Simulation summary

When a free-standing 2D crystal of BiIn$_{2}$Sb [P4mm, no. 99] (layer number N = 1) is calculated with vdW-DF-cx (remark: doubtful), the electron work function is 3.88 eV.
When Mg$_{2}$Sb$_{2}$Sr [P$\bar{3}$m1, no. 164] is calculated with TPSS, the computed largest spacing between adjacent energy levels near the Fermi level is 1.043 eV and the computed gap between the highest occupied and lowest unoccupied levels is 1.043 eV.
In the lab, Li (bcc, Im-3m) shows a work function of 2.93 eV (298 K). When the (110) surface of Li [Im-3m] (4.9 Å film) is calculated with DFT (r2SCAN), the electron work function is 3.37 eV.
When a neutral O monovacancy ($\mathrm{V_{O}}$) (site 2 of 3) in magnesium titanate (MgTiO$_{3}$) [P$\bar{1}$, no. 2] (30-atom host supercell, chemical potentials taken from the elemental phases) is calculated with DFT (LDA) (remark: doubtful: it includes the strain energy of another functional's geometry), the E$_{f}$ is 6.80 eV.